In3Al3NP5 [P3m1] (+0.5% uniaxial strain parallel to [1-100]) was studied in rMS-RPBEl, where its strain-induced change in total energy equals 0.116 meV atom⁻¹ and its uniaxial stress (tension positive) equals 0.475 GPa. SnTe [R-3m] (under biaxial strain of -0.75% in the (0001) plane) was studied in optPBE-vdW, where its strain-induced change in total energy equals 0.768 meV atom⁻¹ and its average in-plane stress (tensile positive) equals -0.462 GPa.